Computed values

[r2SCAN-D4//ωB97X-D3(BJ)] the gas-phase dissociative ionization e⁻ + SnH3(vinyl) → SnH2(vinyl) + H⁺ + 2 e⁻ (remark: not checked against measurements): thermochemical onset at 0 K = 16.66 eV
[rev-vdW-DF2] O3 adsorbed on bare Ru(0001), coverage 0.99 per nm², reacted: split into 3 × O (on Ru), 2 O-O bonds opened: shortest bond from adsorbate O to surface Ru = 1.97 Å
[r2SCAN ΔSCF on HSE06 geometries] Si4O5N2 on Si(001), O atom (bonded to 2 Si at 1.63 to 1.65 Å with an angle of 121°; 5.3 Å from the defect's centre; 1.9 Å into the Si from the interface) at interstitial H (charge -1; 0.7 Å into the Si from the interface) in a stack (remark: atoms' shifts narrowly missed their lab check; one small model of the interface): O 1s CLS vs. the same atom with the defect absent = -0.22 eV
[r2SCAN+rVV10] δ-ZnCl2(100), reaction Zn(NMe3)2* + 2 Cl* → Zn vacancy + ZnCl2(NMe3)2(g) at a top Zn atom (originally bonded to 4 Cl), 1.82 nm² cell (remark: not checked against measurements; a state may be metastable; includes a rearrangement of the surface): E_des(etch product) = 1.60 eV
[RPBE] Co at the Ru(0001)/TiN(001) coincidence interface, one solute atom per 1.01 nm², matched at 16:11 surface cells, rotated by 4.3°, TiN strained by 3.1% and -0.2% (remark: the same calculation in r2SCAN missed its lab check; an idealized interface, with no sites tried inside the TiN): Rice-Wang change in work of separation per solute atom, solute on the Ru fracture surface (negative if embrittling) = 0.61 eV
[PBEsol ΔSCF on r2SCAN+rVV10 geometries] gaseous butanol (BuOH), C atom (bonded to 2 H and 2 C; C-C 1.51 to 1.52 Å), isolated molecule: vacuum-referenced C 1s core-level binding energy calibrated against one experimental peak = 290.55 eV, C 1s chemical shift referenced to the carbon atom bonded to 4 H in the free CH4 molecule = -0.29 eV
[DFT-r2SCAN] oxygen interstitial (O_i) in amorphous In-Ga oxide with In:Ga = 1:5, mean over sites, Fermi level at the conduction band minimum, against ½O2 (remark: a learned potential made the glass; not checked against measurements, and a related check on crystals missed): E_f (q = 0) = 0.89 eV, E_f (q = -2) = -1.45 eV
[r2SCAN+rVV10] CO on am-SiO2 with a surface OH concentration of 4.1×10¹⁴ cm⁻², coverage 0.69 per nm², intact (remark: one small patch, and a learned potential made the glass; the surface is metastable, as it has a lower form): deformation energy of the surface = 0.01 eV, adsorbate deformation energy = 0.00 eV, interaction energy of the deformed adsorbate and surface = -0.34 eV, change in nonlocal dispersion energy on adsorption = -0.11 eV, ΔE_ZPE on adsorption = 0.03 eV, highest adsorbate harmonic frequency = 2225 cm⁻¹
[r2SCAN+rVV10] aminated monoclinic HfO2(001) with bridging NH2 and OH densities of 3.8 and 3.8 nm⁻², etch step *Hf + *OH + HCl(g) + H2O(g) → *Hf-Cl + H2O(g) + H2O(g) (HCl turning OH into H2O, with H2O as the proton's relay), 1.06 nm² cell (remark: the surface is metastable, as it has a lower form): interatomic Hf-Cl distance in the activated complex (bond made by the reaction) = 3.05 Å, O-H distance at the transition state (a bond that the reaction forms, shorter of two) = 1.26 Å, O-H distance at the transition state (a bond that the reaction forms, longer of two) = 1.56 Å, r(Cl-H) at the TS, bond broken = 1.50 Å, r(O-H) at the TS, bond broken = 1.03 Å, r‡(O-Hf), shorter of two cleaved bonds = 2.22 Å
[HSE06 ΔSCF on r2SCAN+rVV10 geometries] a-InGaZnO4 functionalized with OH at 6.9 groups/nm², Al atom (bonded to 3 C, and to O of the surface) of intact adsorbed AlMe3, coverage 0.86 per nm² (remark: not checked against measurements; one small patch, and a learned potential made the glass; the surface is metastable, as it has a lower form; at best metastable, as a reacted form is lower): Al 2p3/2 core-level shift vs. Al bonded to 3 C in gas-phase Al(CH3)3 = -2.34 eV
[rev-vdW-DF2//r2SCAN+rVV10] Pt(MeCp)Me3 adsorbed on bare Ge(100), with buckled dimers (p(2×2)), coverage 0.78 per nm², reacted: split into PtC8H13 (on Ge) and CH3 (on Ge), 1 Pt-C bond opened (remark: the same calculation in r2SCAN+rVV10 missed its lab check; other products may be lower): energy change on reactive adsorption of the gas-phase molecule (negative if exothermic) = -2.32 eV
[RPBE//rev-vdW-DF2] cyclo-C(CHCH2)CHCHCHCH adsorption structure on Mo(110) (remark: the same calculation in rev-vdW-DF2 missed its lab check): ΔE_form (ref. CH4(g) and H2(g)) = 7.13 eV